Computed values

wurtzite AlN (P63mc), (10-10) surface, 10.8 Å film / PBE+D3 / electron affinity 3.0 eV; vs expt.: AlN (P63mc): electron affinity = 1.9 eV
Cu2GaAlO4 (P-3m1, no. 164), V_Ga^{×} defect, 32-atom cell, from the pure elements / PBE (remark: doubtful: it includes the strain energy of another functional's geometry) / formation energy 6.3 eV